Computed values

| Crystal | Space group | System | Method | Seebeck coefficient α for a doping density of 1e+18/cm³ at 300 K [μV K⁻¹] | Seebeck coefficient α for a doping density of 1e+19/cm³ at 300 K [μV K⁻¹] | Seebeck coefficient α for a doping density of 1e+20/cm³ at 300 K [μV K⁻¹] | Seebeck coefficient α for a doping density of 1e+21/cm³ at 300 K [μV K⁻¹] |
|---|---|---|---|---|---|---|---|
| Zr2HfN4 | Cmcm | mobile holes (h⁺) | HSE06 + spin-orbit coupling | 510 | 315 | 147 | 42 |